| Formula | Space group | System | Functional | Remark | Result | experimental value |
|---|---|---|---|---|---|---|
| P-3m1 SnS2(0001) on Fm-3m NaI(100) | - | - | r²SCAN+rVV10 with HSE06 band edges | - | hole barrier from SnS2 into NaI -1.21 eV; electron barrier from NaI into SnS2 -3.39 eV | - |
| I4/mmm La2BiO2(101)/Fm-3m ZrO2(111) Schottky contact | - | - | r²SCAN+rVV10 with HSE06 band edges | this method failed a lab check: a barrier's change between two metals on one substrate | electron Schottky barrier 0.373 eV; hole Schottky barrier 4.62 eV | - |
| P63/mmc Co(10-11)/Pnma ScAlO3(110) Schottky contact | - | - | r²SCAN+rVV10 with HSE06 band edges | this method failed a lab check: a barrier's change between two metals on one substrate | electron Schottky barrier 2.34 eV; hole Schottky barrier 4.20 eV | - |
| P3221 SiO2(10-10) with a Cmc21 Gd3GaO6(110) overlayer | - | - | r²SCAN+rVV10 with HSE06 band edges | 4f levels left out | hole barrier from Gd3GaO6 into SiO2 1.68 eV; electron barrier from SiO2 into Gd3GaO6 -0.859 eV | - |
| P63/mmc MoS2(0001) with a R-3m Ba3P2O8(0001) overlayer | - | - | r²SCAN+rVV10 with HSE06 band edges | - | hole barrier from Ba3P2O8 into MoS2 0.111 eV; electron barrier from MoS2 into Ba3P2O8 5.72 eV | - |
| P63/mmc BaAgSb(10-12) with a R-3m MgCN2(01-12) overlayer | - | - | r²SCAN+rVV10 with HSE06 band edges | - | hole barrier from MgCN2 into BaAgSb -3.28 eV; electron barrier from BaAgSb into MgCN2 1.39 eV | - |
| Pmc21 ScAlN2(010) [wurtzite (10-10)]/P-4m2 InGaP2(100) [zincblende (110)] stack, coincidence cell 2 | - | - | r²SCAN+rVV10 | - | interfacial work of separation 1.23 J m⁻²; minimum interfacial distance 1.79 Å; interface dipole potential step ΔV -2.94 eV | - |
| Im-3m Nb(100)/Pc Ag2ZnSiS4(010) stack | - | - | r²SCAN+rVV10 | this method failed a lab check: work of separation | interfacial work of separation 2.37 J m⁻² | - |
| MoNb2 | I4/mmm, No. 139 | (112) surface | r2SCAN meta-GGA | - | γ_surf 2.71 J m⁻² | - |
| Rh(001) on Ti-terminated orthorhombic perovskite-structured CaTiO3(010) | - | - | r²SCAN+rVV10 with HSE06 band edges | - | electron Schottky barrier 0.864 eV | - |
| MgBe2Te3 | Cc | - | r2SCAN meta-GGA | - | smallest commensurate supercell area on 4H-SiC(0001) with strain ≤ 2% 172 Å²; epitaxial strain on 4H-SiC(0001) at the optimal simple lattice match 15.8 % | - |
| P-43m Cu3NbSe4(110) with a Cmce P(010) overlayer | - | - | r²SCAN+rVV10 with HSE06 band edges | - | hole barrier from P into Cu3NbSe4 0.425 eV; electron barrier from Cu3NbSe4 into P -1.33 eV | - |
| Pnma PrScO3(100) on P42/mnm SnO2(100), fit 2 | - | - | r²SCAN+rVV10 with HSE06 band edges | 4f levels left out | hole barrier from PrScO3 into SnO2 0.659 eV; electron barrier from SnO2 into PrScO3 3.87 eV | - |
| P-3m1 Rb2PtC2(10-10)/Cmcm La3TaO7(100) stack | - | - | r²SCAN+rVV10 | - | interfacial work of separation 1.37 J m⁻²; minimum interfacial distance 2.68 Å; interface dipole potential step ΔV -0.142 eV | - |
| Fd-3m Fe3O4(111)/P63/mmc AgCoO2(0001) stack | - | - | r²SCAN+rVV10 | - | minimum interfacial distance 2.15 Å; interface dipole potential step ΔV 0.582 eV | - |
| InAlAs2(110) with an Au overlayer | - | - | r2SCAN meta-GGA | - | interfacial energy σ 0.486 J m⁻² | - |
| LaAl0.75Lu0.25O3/LaGaO3 on SrTiO3(001) | - | - | a dielectric-dependent hybrid with spin–orbit coupling | - | hole barrier from LaAl0.75Lu0.25O3 into LaGaO3 0.328 eV; calculated E_g(LaAl0.75Lu0.25O3) 6.04 eV; calculated E_g(LaGaO3) 5.78 eV | - |
| Fm-3m Ag(100)/R-3m KLaS2(10-14) stack | - | - | r²SCAN+rVV10 | - | minimum interfacial distance 2.65 Å; interface dipole potential step ΔV 1.34 eV | - |
| F-43m SiGe(110) on Cmcm Sr2Ta2O7(010) | - | - | r²SCAN+rVV10 with HSE06 band edges | - | hole barrier from SiGe into Sr2Ta2O7 3.90 eV; electron barrier from Sr2Ta2O7 into SiGe 0.547 eV | - |
| AlV6Ge | Pm-3, No. 200 | - | r²SCAN+rVV10 | the magnetic order is undecided | largest atomic magnetic moment 0.28 μ_B; magnetization 0.26 T; spin polarization ratio at the Fermi energy (absolute value) 24 %; energy gain of the FM state over the most stable alternative spin configuration 4 meV per magnetic atom | - |
| C2/m Al2O3(100) on Fd-3m Ge(110), fit 2 | - | - | r²SCAN+rVV10 with HSE06 band edges | - | hole barrier from Al2O3 into Ge -2.86 eV; electron barrier from Ge into Al2O3 3.10 eV | the interface of Ge with Al2O3: conduction band offset = 2.1 eV (Al2O3's edge is the higher, ALD film, internal photoemission) |
| SrSnO3/PbZr0.75Ti0.25O3 on CaZrO3(001) | - | - | a dielectric-dependent hybrid with spin–orbit coupling | - | hole barrier from SrSnO3 into PbZr0.75Ti0.25O3 -1.59 eV; calculated E_g(SrSnO3) 4.44 eV; calculated E_g(PbZr0.75Ti0.25O3) 2.98 eV | - |
| Imm2 Cu2SnTe3(010)/I-42m Cu2CdGeTe4(103) Schottky contact, coincidence cell 2 | - | - | r²SCAN+rVV10 with HSE06 band edges | this method failed a lab check: a barrier's change between two metals on one substrate | electron Schottky barrier 0.297 eV; hole Schottky barrier 0.228 eV | - |
| Fm-3m Al(111)/P63/mmc GaSe(0001) Schottky contact | - | - | r²SCAN+rVV10 with HSE06 band edges | this method failed a lab check: a barrier's change between two metals on one substrate | electron Schottky barrier 0.541 eV; hole Schottky barrier 1.25 eV | Al on GaSe: Schottky barrier for holes = 1.05 eV (single crystal, p-type, cleaved surface, internal photoemission) |